DFT results

harmonic transition-state theory on RPBE//rev-vdW-DF2 gives the reaction CHCH2OH* + O* → CCH2OH* + OH* on Ru(0001) a log10 of the forward rate constant in s⁻¹ (200 °C, per site at unit coverages) of -0.9, a log10 of the forward rate constant in s⁻¹ (300 °C, per site at unit coverages) of 1.7, a log10 of the forward rate constant in s⁻¹ (400 °C, per site at unit coverages) of 3.5 and a log10 of the backward rate constant in s⁻¹ (300 °C, per site at unit coverages) of 3.0.

harmonic transition-state theory on optB88-vdW//rev-vdW-DF2 predicts that the decomposition of chemisorbed or physisorbed NCH2CHN to surface-bound NCHCHN and H on Al/Ni-terminated NiAl(110) (remark: the same calculation in rev-vdW-DF2 missed its lab check on barriers) has a log10 of the forward rate constant in s⁻¹ (200 °C) of 3.8, a log10 of the forward rate constant in s⁻¹ (300 °C) of 5.5, a log10 of the forward rate constant in s⁻¹ (400 °C) of 6.6 and a log10 of the backward rate constant in s⁻¹ (300 °C, per site at unit coverages) of 3.3.

harmonic transition-state theory on RPBE//rev-vdW-DF2 predicts that splitting of CH2N(CH2)NH2* into co-products CH2NCH2* and NH2* on the (111) face of iridium has a log10 of the forward rate constant in s⁻¹ (200 °C) of 4.3, a log10 of the forward rate constant in s⁻¹ (300 °C) of 6.2, a log10 of the forward rate constant in s⁻¹ (400 °C) of 7.6 and a log10 of the backward rate constant in s⁻¹ (300 °C, per site at unit coverages) of 0.4.

harmonic transition-state theory on RPBE//rev-vdW-DF2 gives the dissociation of adsorbed Al(CH3CH(CH2)CH3)2I into adsorbed Al(CH3CH(CH2)CH3)I and CH3CH(CH2)CH3 on Al-terminated Al3Ti(110) (remark: no saddle, as the path falls straight to the products) a log10 of the forward rate constant in s⁻¹ (200 °C) of 12.6, a log10 of the forward rate constant in s⁻¹ (300 °C) of 12.6, a log10 of the forward rate constant in s⁻¹ (400 °C) of 12.6, a log10 of the backward rate constant in s⁻¹ (300 °C, per site at unit coverages) of 7.2 and a log10 of the reaction probability per collision from the gas (300 °C) of -6.5.

harmonic transition-state theory on r2SCAN+rVV10//rev-vdW-DF2 gives *NH3 + *Br → *NH2 + *HBr on Mo(111) (remark: the same calculation in rev-vdW-DF2 missed its lab check on barriers) a log10 of the forward rate constant in s⁻¹ (200 °C, per site at unit coverages) of -8.9, a log10 of the forward rate constant in s⁻¹ (300 °C, per site at unit coverages) of -5.1, a log10 of the forward rate constant in s⁻¹ (400 °C, per site at unit coverages) of -2.5 and a log10 of the backward rate constant in s⁻¹ (300 °C, per site at unit coverages) of 11.5.

harmonic transition-state theory on RPBE//rev-vdW-DF2 gives the elementary step SiF3I* → SiF2I* + F* on the Si-terminated (011) surface of PtSi (axes b < a < c) (remark: further bonds break past the saddle; the reactant is unbound in this method, so this means little) a log10 of the forward rate constant in s⁻¹ (200 °C) of 2.2, a log10 of the forward rate constant in s⁻¹ (300 °C) of 4.1 and a log10 of the forward rate constant in s⁻¹ (400 °C) of 5.4.

harmonic transition-state theory on RPBE//rev-vdW-DF2 predicts that the reaction of adsorbed TiH(CH3)Cl2 with adsorbed H to give adsorbed Ti(CH3)Cl2 and adsorbed H2 on Al-terminated γ-TiAl(110) (remark: the saddle is only one stage's, and another may be higher; DFT didn't follow the whole path) has a log10 of the forward rate constant in s⁻¹ (200 °C, per site at unit coverages) of -1.4, a log10 of the forward rate constant in s⁻¹ (300 °C, per site at unit coverages) of 1.2 and a log10 of the forward rate constant in s⁻¹ (400 °C, per site at unit coverages) of 3.1.

harmonic transition-state theory on optB88-vdW//rev-vdW-DF2 predicts that the surface reaction CH2C(CH2)NH2* → CH2C(CH2)NH* + H* on the Ni-terminated δ-Ni2Si(100) surface (axes b < a < c) (remark: the same calculation in rev-vdW-DF2 missed its lab check on barriers) has a log10 of the forward rate constant in s⁻¹ (200 °C) of 0.7, a log10 of the forward rate constant in s⁻¹ (300 °C) of 3.0, a log10 of the forward rate constant in s⁻¹ (400 °C) of 4.5 and a log10 of the backward rate constant in s⁻¹ (300 °C, per site at unit coverages) of 6.3.

harmonic transition-state theory on r2SCAN+rVV10//rev-vdW-DF2 gives the reaction Ta((CH3)3CN)(N(CH3)2)(NH)* → Ta((CH3)3CN)(NH)* + N(CH3)2* on N-terminated ε-TaN(10-11) (remark: the same calculation in rev-vdW-DF2 missed its lab check on barriers; the saddle has no imaginary mode on a rigid slab; the barrier may be too low, as DFT didn't follow the whole path) a log10 of the forward rate constant in s⁻¹ (200 °C) of -0.9, a log10 of the forward rate constant in s⁻¹ (300 °C) of 1.4, a log10 of the forward rate constant in s⁻¹ (400 °C) of 2.9 and a log10 of the backward rate constant in s⁻¹ (300 °C, per site at unit coverages) of 4.6.

harmonic transition-state theory on optB88-vdW//rev-vdW-DF2 gives the reaction CoCp(CO)2* + H* → Co(CO)2* + CpH* on Co(0001) (remark: the same calculation in rev-vdW-DF2 missed its lab check on barriers; only an estimate, as no saddle converged) a log10 of the forward rate constant in s⁻¹ (200 °C, per site at unit coverages) of -10.5, a log10 of the forward rate constant in s⁻¹ (300 °C, per site at unit coverages) of -6.3, a log10 of the forward rate constant in s⁻¹ (400 °C, per site at unit coverages) of -3.4 and a log10 of the backward rate constant in s⁻¹ (300 °C, per site at unit coverages) of -2.1.

harmonic transition-state theory on optB88-vdW//rev-vdW-DF2 gives the reaction Cu(hfac)2* → Cu(CF3C(O)CC(CF3)O)(hfac)* + H* on Cu(111) (hfac: hexafluoroacetylacetonate) (remark: the same calculation in rev-vdW-DF2 missed its lab check on barriers; the barrier may be too low, as DFT didn't follow the whole path) a log10 of the forward rate constant in s⁻¹ (200 °C) of 0.6, a log10 of the forward rate constant in s⁻¹ (300 °C) of 2.7, a log10 of the forward rate constant in s⁻¹ (400 °C) of 4.2, a log10 of the backward rate constant in s⁻¹ (300 °C, per site at unit coverages) of 6.2 and a log10 of the reaction probability per collision from the gas (300 °C) of 0.0.

harmonic transition-state theory on rev-vdW-DF2 predicts that the decomposition of chemisorbed or physisorbed RhI2 to surface-bound RhI and I on Al/Rh-terminated RhAl(110) (remark: this method missed its lab check on barriers) has a log10 of the forward rate constant in s⁻¹ (200 °C) of 6.6, a log10 of the forward rate constant in s⁻¹ (300 °C) of 7.6, a log10 of the forward rate constant in s⁻¹ (400 °C) of 8.4 and a log10 of the backward rate constant in s⁻¹ (300 °C, per site at unit coverages) of 9.8.

harmonic transition-state theory on optB88-vdW//rev-vdW-DF2 predicts that SiCl3F* dissociation to SiCl2F* and Cl* on Mo/Si-terminated t-MoSi2(110) (remark: the same calculation in rev-vdW-DF2 missed its lab check on barriers; the saddle has no imaginary mode on a rigid slab; the barrier may be too low, as DFT didn't follow the whole path) has a log10 of the forward rate constant in s⁻¹ (200 °C) of 8.0, a log10 of the forward rate constant in s⁻¹ (300 °C) of 8.8, a log10 of the forward rate constant in s⁻¹ (400 °C) of 9.3, a log10 of the backward rate constant in s⁻¹ (300 °C, per site at unit coverages) of 5.4 and a log10 of the reaction probability per collision from the gas (300 °C) of 0.0.

harmonic transition-state theory on optB88-vdW//rev-vdW-DF2 gives cyclo[CCH2CH2CHCHCH2CH2CH]* → cyclo[CCH2CHCHCHCH2CH2CH]* + H* on Si-terminated IrSi(011) (b < a < c) (remark: the same calculation in rev-vdW-DF2 missed its lab check on barriers) a log10 of the forward rate constant in s⁻¹ (200 °C) of 13.0, a log10 of the forward rate constant in s⁻¹ (300 °C) of 13.1, a log10 of the forward rate constant in s⁻¹ (400 °C) of 13.1 and a log10 of the backward rate constant in s⁻¹ (300 °C, per site at unit coverages) of 10.6.

harmonic transition-state theory on rev-vdW-DF2 predicts that the reaction SiI4* → SiI3* + I* on Si-terminated ZrSi2(021) (axes c < a < b) (remark: this method missed its lab check on barriers; the barrier may be far too high, as the path may not begin at the reactant's lowest pose; it probably has a faster way to split; no saddle, as the path falls straight to the products) has a log10 of the forward rate constant in s⁻¹ (200 °C) of 5.8, a log10 of the forward rate constant in s⁻¹ (300 °C) of 7.0, a log10 of the forward rate constant in s⁻¹ (400 °C) of 7.9, a log10 of the backward rate constant in s⁻¹ (300 °C, per site at unit coverages) of -3.2 and a log10 of the reaction probability per collision from the gas (300 °C) of 0.0.

harmonic transition-state theory on RPBE//rev-vdW-DF2 gives the fragmentation of surface-bound CH2OH into CH2 and OH adsorbates on NiSi(010) (Ni and Si in the terminating layer, unit cell edges b < a < c) a log10 of the forward rate constant in s⁻¹ (200 °C) of 9.4, a log10 of the forward rate constant in s⁻¹ (300 °C) of 10.2, a log10 of the forward rate constant in s⁻¹ (400 °C) of 10.7 and a log10 of the backward rate constant in s⁻¹ (300 °C, per site at unit coverages) of -3.7.